First-principles data

crystal	case	functional	remark	oxygen-17 quadrupolar coupling C_Q [MHz]	asymmetry parameter of the nuclear quadrupole interaction
low-density amorphous structure of InGaZnO₄ at 4.75 grams per cubic centimetre	O atom (bonded to 1 In and 2 Ga; 3.71 Å from the defect) at an O vacancy holding one H (charge -1; as H on metal; the missing O was bonded to 1 In, 1 Ga and 1 Zn; nearest metals In at 1.7 Å, Zn at 1.8 Å, Ga at 2.3 Å, In at 3.7 Å and In at 4.2 Å)	r2SCAN	such values missed their lab check; a learned potential made the glass; metals trap two of the electrons, and in HSE06 such forms are almost never as stable as charge +1	3.77	0.17